one adsorbed Cu atom at an A-type step (square microfacet) of Cu(111) with an alternating Cu–Ta step edge by r2SCAN+rVV10 (remark: the added element's arrangement is assumed) → nearest-neighbour distance to Cu at the foot of the step 2.35 Å, Bader charge at the foot of the step -0.13 e, magnitude of the Hirshfeld spin moment at the step's foot 0.00 Bohr magnetons